Computed values

Ca3Y9Al18CrSiO48 (space group P1) / r2SCAN+U / electron density of states mass: 14 m_e / effective density of conduction states at 300 K: 1.3e+21 per cm³ / distance to the next conduction band of its spin: 0.00 eV / distance to the conduction bottom of the other spin: 1.14 eV / hole mass: 15 m_e / hole density of states mass: 6.0 m_e
BaSrTi2O6 (space group P4/mmm) / r²SCAN / electron density of states mass: 2.5 m_e / effective density of conduction states at 300 K: 9.8e+19 per cm³ / distance to the next conduction band: 0.00 eV / hole mass: 1.9 m_e / hole density of states mass: 5.8 m_e / effective density of valence states at 300 K: 3.5e+20 per cm³
Tl2CS3 (thallium(I) trithiocarbonate) (space group C2/c) / r2SCAN+rVV10 / electron density of states mass: 1.9 m_e / effective density of conduction states at 300 K: 6.8e+19 per cm³ / distance to the next conduction band: 0.34 eV / hole mass: 1.4 m_e / hole density of states mass: 4.0 m_e / effective density of valence states at 300 K: 2e+20 per cm³
Hf15SiO32 (space group P1) / r²SCAN / electron density of states mass: 3.0 m_e / effective density of conduction states at 300 K: 1.3e+20 per cm³ / distance to the next conduction band: 0.04 eV / hole mass: 5.3 m_e / hole density of states mass: 5.6 m_e / effective density of valence states at 300 K: 3.3e+20 per cm³